Computed values

[HSE] corundum (Al2O3), (H_i + La_Al) complex, charge 0, spin 1/2, about C1 symmetry, nucleus: O with 3 Al at 1.82 to 1.94 Å, 1 H at 1.97 Å and 1 La at 2.15 Å, 1.97 Å from the atom with the most spin (remark: this charge is never the stable one): net p spin on the atom (in its PAW sphere) = 0.038 electrons
[HSE] monoclinic HfO2 (P21/c), (In_Hf + C_O) complex, charge 0, spin 1/2, on the O site with 3 Hf at a mean 2.08 Å, about C1 symmetry, nucleus: O with 1 C at 1.45 Å and 2 Hf at 2.13 to 2.15 Å, 1.45 Å from the atom with the most spin: net p spin on the atom (in its PAW sphere) = 0.041 electrons
[HSE] α-GaN, (Mn_Ga + As_N) complex, charge 0, spin 2, about C3v symmetry, nucleus: N with 4 Ga at 1.99 to 2.01 Å, 2.54 Å from the atom with the most spin: net p spin on the atom (in its PAW sphere) = 0.009 electrons
[HSE] wurtzite AlN, (Ga_Al + Ca_Al) complex, charge +1, spin 1, about C1 symmetry, nucleus: N with 2 Al at 1.90 to 1.93 Å, 1 Ga at 1.95 Å and 1 Ca at 2.22 Å, with the most spin: net p spin on the atom (in its PAW sphere) = 0.499 electrons